crystal & symmetry & system & method & remark & result \\
\hline
CaMgZn2In & I-4m2 & - & PET-MAD-S 1.6 (machine-learned potential) & - & lowest Γ-point phonon frequency excluding acoustic modes (imaginary reported as negative) 98.25 cm-1 \\
AgCu2AsO4 & Pmn21, No. 31 & - & MACE-MPA-0 (machine-learned potential) & - & lowest Γ-point phonon frequency excluding acoustic modes (imaginary reported as negative) 45.61 cm-1 \\
ZnCuAl & Ama2, No. 40 & - & PET-MAD-S 1.6 (machine-learned potential) & doubtful: it relaxed to a cell whose proportions differ from the given one's by over 8% & lowest Γ-point phonon frequency excluding acoustic modes (imaginary reported as negative) 106.9 cm-1 \\
CsK3Zn2Se4 & Cm & - & PET-MAD-S 1.6 (machine-learned potential) & - & lowest Γ-point phonon frequency excluding acoustic modes (imaginary reported as negative) 58.90 cm-1 \\
Zr3SSe5 & P3m1, No. 156 & ε_biax = +1% in the (0001) plane & GFN1-xTB (tight binding) & doubtful: it relaxed to a cell whose proportions differ from the given one's by over 8% & lowest Γ-point phonon frequency excluding acoustic modes (imaginary reported as negative) 19.76 cm-1 \\
In3BN2P2 & P3m1, No. 156 & - & HSE06 hybrid DFT & - & lowest Γ-point phonon frequency excluding acoustic modes (imaginary reported as negative) 39.88 cm-1 \\
Co4Al3Sn & P4/mmm, No. 123 & - & r2SCAN meta-GGA & - & lowest Γ-point phonon frequency excluding acoustic modes (imaginary reported as negative) 91.42 cm-1 \\
SbTe5 & P2/m, No. 10 & ε_biax = +1% in the (001) plane & PET-OMAD-S (machine-learned potential) & - & lowest Γ-point phonon frequency excluding acoustic modes (imaginary reported as negative) 24.87 cm-1 \\
YCrF6 & R-3 & on the lattice of BiCrF6 & PET-OMat-S (machine-learned potential) & doubtful: it relaxed to a cell whose proportions differ from the given one's by over 8% & lowest Γ-point phonon frequency excluding acoustic modes (imaginary reported as negative) 46.80 cm-1 \\
BaTiO3 & P21/m, No. 11 & - & DFT (PBEsol) & - & lowest Γ-point phonon frequency excluding acoustic modes (imaginary reported as negative) 49.59 cm-1 \\
Be2CuInS4 & I-42m & - & r2SCAN meta-GGA & - & lowest Γ-point phonon frequency excluding acoustic modes (imaginary reported as negative) 109.6 cm-1; average high-frequency dielectric constant 6.115; isotropically averaged refractive index n(λ → ∞) 2.473; extraordinary minus ordinary refractive index 0.059 \\
HfIrSb & F-43m, No. 216 & with the lattice vectors of TiIrSb & DFT-LDA & - & lowest Γ-point phonon frequency excluding acoustic modes (imaginary reported as negative) 189.4 cm-1 \\